Computed values

At the MACE-MPA-0 (machine-learned potential) level, a sheet of SnPt2Se6 shows a ΔHf of -0.4 eV atom⁻¹.
At the RPBE level, α-KHF2 (I4/mcm) shows a ΔHf of -2.4 eV atom⁻¹. Experimentally, it has a formation enthalpy of -2.384 eV/atom (tetragonal, 298 K).
According to PBE, CsLiBr2 (P4/nmm) has a ΔHf of -1.8 eV atom⁻¹.
According to PET-OMat-S (machine-learned potential), Ga3AlN3P (No. 156) has a ΔHf of -0.4 eV atom⁻¹.
According to PBEsol, PdNiSi2 (Pmn21) has a ΔHf of -0.6 eV atom⁻¹.
According to PBE, InScGa2O6 (No. 146) (remark: doubtful: it includes the strain energy of another functional's geometry) has a ΔHf of -2.1 eV atom⁻¹.
At the PBEsol level, CrNi3 (No. 187) shows a ΔHf of 0.0 eV atom⁻¹.
At the PBE level, ordered SnS0.5Te0.5 (No. 8) (remark: doubtful: it includes the strain energy of another functional's geometry) shows a ΔHf of -0.3 eV atom⁻¹.
At the PET-MAD-S 1.6 (machine-learned potential) level, B3 aluminium arsenide shows a ΔHf of -0.6 eV atom⁻¹. Experimentally, it has a formation enthalpy of -116.3 kJ/mol (zincblende, 300 K).
According to PBE, HfZr2CN2 (No. 44) (remark: doubtful: it includes the strain energy of another functional's geometry) has a ΔHf of -1.6 eV atom⁻¹.
According to LDA, In4Sb4SeSTe10 (No. 1) (remark: doubtful: it includes the strain energy of another functional's geometry) has a ΔHf of -0.2 eV atom⁻¹.
At the SevenNet-0+D3(BJ) (machine-learned potential) level, BaSrHf2O6 (Cmmm) shows a ΔHf of -3.5 eV atom⁻¹.
At the PBE level, RuCo2NiSi8 (Cm) shows a ΔHf of -0.4 eV atom⁻¹.
At the r2SCAN level, ordered NbAs1.5P0.5 (No. 12) (remark: doubtful: it includes the strain energy of another functional's geometry) shows a ΔHf of -0.6 eV atom⁻¹.
According to PET-OMat-S (machine-learned potential), ordered Hf0.75Zr0.25N (No. 12) has a ΔHf of -1.8 eV atom⁻¹.
According to r2SCAN, Sn2GeSiO8 (No. 47) (remark: doubtful: it includes the strain energy of another functional's geometry) has a ΔHf of -2.0 eV atom⁻¹.
According to SCAN, SnSi2 (No. 119) (remark: doubtful: it includes the strain energy of another functional's geometry) has a ΔHf of 0.2 eV atom⁻¹.
At the r2SCAN+D3(BJ)-ATM level, In2Ga2SSe3 (No. 156) shows a ΔHf of -0.7 eV atom⁻¹.
At the revPBE level, ScTaO4 (scandium orthotantalate) (No. 36) (remark: doubtful: it includes the strain energy of another functional's geometry) shows a ΔHf of -2.9 eV atom⁻¹.
According to LDA, CsNaK2Cl4 (No. 38) (remark: doubtful: it includes the strain energy of another functional's geometry) has a ΔHf of -2.0 eV atom⁻¹.
According to SevenNet-l3i5 (machine-learned potential), YScAl2O6 (No. 146) has a ΔHf of -3.1 eV atom⁻¹.
At the MACE-MPA-0 (machine-learned potential) level, InGaAl2O6 (No. 8) shows a ΔHf of -2.5 eV atom⁻¹.
At the PBE+D3(BJ) level, ZrTiSe2Te2 (No. 6) shows a ΔHf of -1.0 eV atom⁻¹.
According to r2SCAN, TaNb4N5 (Amm2) has a ΔHf of -1.4 eV atom⁻¹.
At the PBE level, TiSi (titanium monosilicide) (No. 65) shows a ΔHf of -0.5 eV atom⁻¹. In the lab, TiSi (Pnma) shows a formation enthalpy of -159 kJ/mol.
At the PET-MAD-S 1.6 (machine-learned potential) level, Li3Ag (No. 221) shows a ΔHf of -0.1 eV atom⁻¹.
According to MACE-MPA-0 (machine-learned potential), TaNbAsP (No. 44) has a ΔHf of -0.8 eV atom⁻¹.
According to SCAN, Y2CdP2Br2 (R3m) (remark: doubtful: it includes the strain energy of another functional's geometry) has a ΔHf of -1.4 eV atom⁻¹.
According to PBE, TiNb2Mo2N5 (No. 156) has a ΔHf of -0.9 eV atom⁻¹.
According to PBEsol+D3(BJ), SrPbGeO4 (No. 19) (remark: doubtful: it includes the strain energy of another functional's geometry) has a ΔHf of -2.1 eV atom⁻¹.
According to LDA, a sheet of In2SeS (P21/m) (1 layer) (remark: doubtful: it includes the strain energy of another functional's geometry) has a ΔHf of -0.4 eV atom⁻¹.
According to SCAN, Cd2HgS2Te (No. 156) (remark: doubtful: it includes the strain energy of another functional's geometry) has a ΔHf of -0.4 eV atom⁻¹.